Computed values

r2SCAN+rVV10 run on NaScGa2Cl6 (P21/c) finished: Bader partial charge averaged over Na sites = 0.89 e, Bader partial charge averaged over Sc sites = 2.02 e, Bader partial charge averaged over Ga sites = 0.77 e, Bader partial charge averaged over Cl sites = -0.74 e
DFT-r2SCAN run on AcZn2PN4 (I-42m) finished: Bader partial charge averaged over Zn sites = 1.04 e, Bader partial charge averaged over Ac sites = 2.10 e, Bader partial charge averaged over P sites = 3.50 e, Bader partial charge averaged over N sites = -1.92 e